DFT results

formula & case & method & remark & result \\
\hline
a-InGaZnO$_4$ (cooling rate 3 K/ps) & O atom (bonded to 1 In, 1 Ga and 1 Zn; to 1 In, 1 Ga and 2 Zn without the defect; 3.78 Å from the defect) at interstitial H (charge +1; as a hydroxyl; nearest metals Zn at 2.4 Å, Zn at 2.5 Å, In at 2.7 Å, Ga at 2.7 Å and Zn at 2.8 Å) & HSE06 on r²SCAN geometries & such values missed their lab check; a learned potential made the glass; includes a lasting rearrangement of the glass & C_Q(¹⁷O) 4.07 MHz \\
amorphous In-Zn-O with In:Zn = 5:1 & O atom (bonded to 3 In and 1 Zn at 1.95 to 2.56 Å), undefected host, quenched structure no. 1 & r²SCAN & such values missed their lab check; a learned potential made the glass & C_Q(¹⁷O) 2.43 MHz; quadrupolar asymmetry parameter η$_Q$ 0.83 \\
amorphous Ga-Zn-O with Ga:Zn = 1:2 & O atom (bonded to 2 Ga and 2 Zn; 3.03 Å from the defect) at an O vacancy (charge 0; the missing O was bonded to 2 Ga and 1 Zn; nearest metals Ga at 1.5 Å, Ga at 1.6 Å, Zn at 2.0 Å, Zn at 2.7 Å and Zn at 3.6 Å) & LAK on r²SCAN geometries & such values missed their lab check; a learned potential made the glass; the sign means little, as η is near 1 & C_Q(¹⁷O) 2.56 MHz \\
amorphous Ga$_2$O$_3$ (a-Ga$_2$O$_3$) & O atom (bonded to 3 Ga; 2.12 Å from the defect) at interstitial H (charge -1; as a hydroxyl; nearest metals Ga at 2.3 Å, Ga at 2.5 Å, Ga at 2.6 Å, Ga at 2.9 Å and Ga at 3.2 Å) & HSE06 on r²SCAN geometries & such values missed their lab check; a learned potential made the glass; metals trap two of the electrons, and in HSE06 such forms are almost never as stable as charge +1; includes a lasting rearrangement of the glass & C_Q(¹⁷O) 5.26 MHz \\
amorphous In-Ga-O with In:Ga = 1:1 & O atom (bonded to 2 In and 1 Ga at 1.84 to 2.14 Å) (the higher in coupling of 2 such), undefected host, quenched structure no. 2 & r²SCAN & such values missed their lab check; a learned potential made the glass & C_Q(¹⁷O) 4.66 MHz; quadrupolar asymmetry parameter η$_Q$ 0.48 \\
a-InGaZnO (In:Ga:Zn = 3:1:1) & O atom (bonded to 2 In and 1 Zn; to 3 In and 1 Zn without the defect; 3.28 Å from the defect) at an O vacancy (charge 0; the missing O was bonded to 3 In and 1 Ga; nearest metals Ga at 1.6 Å, In at 1.8 Å, In at 2.4 Å, In at 2.7 Å and In at 3.4 Å) & HSE06 on r²SCAN geometries & such values missed their lab check; a learned potential made the glass & C_Q(¹⁷O) 3.47 MHz \\
a-InGaZnO (In:Ga:Zn = 2:1:2) & O atom (bonded to 3 In and 1 Zn at 1.98 to 2.27 Å), undefected host, quenched structure no. 1 & LAK on r²SCAN geometries & such values missed their lab check; a learned potential made the glass & C_Q(¹⁷O) 1.21 MHz \\
amorphous In-Ga-O with In:Ga = 1:5 & O atom (bonded to 2 In and 1 Ga; to 2 In and 2 Ga without the defect; 2.93 Å from the defect) at an O vacancy (charge 0; the missing O was bonded to 4 Ga; nearest metals Ga at 1.3 Å, Ga at 1.6 Å, Ga at 2.3 Å, Ga at 2.3 Å and Ga at 3.4 Å) & r²SCAN & such values missed their lab check; a learned potential made the glass & C_Q(¹⁷O) 3.18 MHz; quadrupolar asymmetry parameter η$_Q$ 0.64 \\
amorphous Ga-Zn-O with Ga:Zn = 1:1 & O atom (bonded to 1 Ga and 2 Zn; 3.65 Å from the defect) at interstitial H (charge -1; as H on metal; nearest metals Ga at 1.6 Å, Zn at 2.4 Å, Ga at 3.0 Å, Ga at 3.2 Å and Zn at 3.3 Å) & LAK on r²SCAN geometries & such values missed their lab check; a learned potential made the glass; usually not the lowest form at this charge & C_Q(¹⁷O) 4.83 MHz \\
a-InGaZnO (In:Ga:Zn = 2:1:1) & O atom (bonded to 4 In; 2.78 Å from the defect) at an O vacancy (charge 0; the missing O was bonded to 4 In; nearest metals In at 1.9 Å, In at 2.2 Å, In at 2.6 Å, In at 2.7 Å and Zn at 3.2 Å) & LAK on r²SCAN geometries & such values missed their lab check; a learned potential made the glass & C_Q(¹⁷O) -1.72 MHz \\
a-InGaZnO (In:Ga:Zn = 4:1:1) & O atom (bonded to 4 In; 3.85 Å from the defect) at interstitial H (charge -1; as a hydroxyl; nearest metals In at 2.4 Å, Zn at 2.6 Å, In at 2.8 Å, In at 2.8 Å and In at 3.1 Å) & r²SCAN & such values missed their lab check; a learned potential made the glass; metals trap two of the electrons, and in HSE06 such forms are almost never as stable as charge +1; includes a lasting rearrangement of the glass & C_Q(¹⁷O) -2.90 MHz; quadrupolar asymmetry parameter η$_Q$ 0.33 \\
a-InGaZnO (In:Ga:Zn = 1:1:4) & O atom (bonded to 1 Ga and 3 Zn; 2.92 Å from the defect) at an O vacancy holding one H (charge -1; as H on metal; the missing O was bonded to 1 Ga and 2 Zn; nearest metals Zn at 1.6 Å, Zn at 1.7 Å, Zn at 2.1 Å, Zn at 2.2 Å and Zn at 3.3 Å) & r²SCAN & such values missed their lab check; a learned potential made the glass; it may ionize in a larger cell; metals trap two of the electrons, and in HSE06 such forms are almost never as stable as charge +1; includes a lasting rearrangement of the glass & C_Q(¹⁷O) -2.55 MHz; quadrupolar asymmetry parameter η$_Q$ 0.75 \\
amorphous In-Ga-Zn oxide (In:Ga:Zn = 3:1:2) & O atom (bonded to 2 In, 1 Ga and 1 Zn; 3.43 Å from the defect) at an O vacancy (charge 0; the missing O was bonded to 3 In; nearest metals In at 1.3 Å, In at 1.9 Å, In at 2.6 Å, In at 3.6 Å and Zn at 3.8 Å) & LAK on r²SCAN geometries & such values missed their lab check; a learned potential made the glass & C_Q(¹⁷O) -3.73 MHz \\
a-InGaZnO (In:Ga:Zn = 1:3:6) & O atom (bonded to 4 Zn; 3.61 Å from the defect) at interstitial H (charge -1; as H on metal; nearest metals Zn at 1.7 Å, Zn at 1.7 Å, Zn at 2.9 Å, Ga at 3.0 Å and Zn at 3.3 Å) & HSE06 on r²SCAN geometries & such values missed their lab check; a learned potential made the glass; usually not the lowest form at this charge; includes a lasting rearrangement of the glass & C_Q(¹⁷O) 2.91 MHz \\
amorphous In-Ga-Zn oxide (In:Ga:Zn = 1:4:1) & O atom (bonded to 2 In and 2 Ga; to 1 In and 2 Ga without the defect; 2.44 Å from the defect) at interstitial H (charge -1; as H on metal; nearest metals Ga at 1.6 Å, Ga at 2.2 Å, Ga at 3.2 Å, Ga at 3.3 Å and In at 3.4 Å) & LAK on r²SCAN geometries & such values missed their lab check; a learned potential made the glass; usually not the lowest form at this charge; includes a lasting rearrangement of the glass & C_Q(¹⁷O) 3.04 MHz \\
a-InGaZnO (In:Ga:Zn = 4:2:3) & O atom (bonded to 2 In, 1 Ga and 1 Zn; 3.40 Å from the defect) at interstitial H (charge -1; as H on metal; nearest metals In at 1.7 Å, In at 2.1 Å, Zn at 2.9 Å, Ga at 3.0 Å and In at 3.1 Å) & LAK on r²SCAN geometries & such values missed their lab check; a learned potential made the glass; usually not the lowest form at this charge & C_Q(¹⁷O) -2.25 MHz \\